First-principles data

RPBE predicts that InAl2Sb3 (space group P3m1) has an atomic volume of 33 A^3/atom. LDA gives PbZnO2 (space group Pmma) a formation energy of -1.2 eV/atom. PET-OMAD-S (machine-learned potential) gives YScGa2N4 (space group Cm) a lowest zone-center optical phonon frequency (negative if imaginary) of -194.5 cm-1. GGA-PBE gives HfZrB2 (space group P4/mmm) a DOS within ~0.2 eV of EF of 0.573 states/eV per atom and a Fermi-surface average of vF of 6.437 10⁵ m/s.